Task: estimate the HSE result for a (110) slab of tetragonal CaBa5 in No. 123 (10.3 Å film) (remark: doubtful: it includes the strain energy of another functional's geometry).
Answer: surface formation energy 0.3 J m-2

Q: What does r²SCAN+D3(BJ) give for a (010) slab of monoclinic ordered In0.8Al0.2N in No. 8 (6.9 Å film)?
A: The surface formation energy is 1.8 J m-2.

Task: estimate the r²SCAN result for a (110) slab of tetragonal RuCrNb2 in No. 123 (6.6 Å film).
Answer: surface formation energy 2.6 J m-2

Q: What does GGA-PBEsol give for a (010) slab of monoclinic Ga3NPSb in No. 8 (3.7 Å film)?
A: The surface formation energy is 0.4 J m-2.

Q: What does r²SCAN give for the (11-20) surface of TaNbW4 in P-3m1 (4.5 Å film)?
A: The surface formation energy is 3.1 J m-2.

Q: What does LDA give for the (101) surface of Ag2HgBr4 in I-42m (10.7 Å film) (remark: doubtful: it includes the strain energy of another functional's geometry)?
A: The surface formation energy is 0.2 J m-2.

Q: What does PET-OMat-S (machine-learned potential) give for a (001) slab of monoclinic WTiSi4 in No. 12 (14.1 Å film)?
A: The surface formation energy is 1.4 J m-2.

Task: estimate the GGA-PBEsol result for the (110) surface of Co2ZnSi in P4/mmm (11.4 Å film).
Answer: surface formation energy 2.2 J m-2

Task: estimate the GGA-PBEsol result for the (110) surface of VRuGa in I4mm (10.6 Å film).
Answer: surface formation energy 1.9 J m-2

Q: What does GGA-PBEsol give for the (11-20) surface of KScS2 in R-3m (5.7 Å film)?
A: The surface formation energy is 0.7 J m-2.

Q: What does SCAN+rVV10 give for a (110) slab of tetragonal Ir4Ru in No. 87 (12.8 Å film) (remark: doubtful: it includes the strain energy of another functional's geometry)?
A: The surface formation energy is 3.9 J m-2.

Task: estimate the GGA-PBEsol result for a (100) slab of monoclinic SnIn2Au6 in No. 12 (8.7 Å film).
Answer: surface formation energy 0.8 J m-2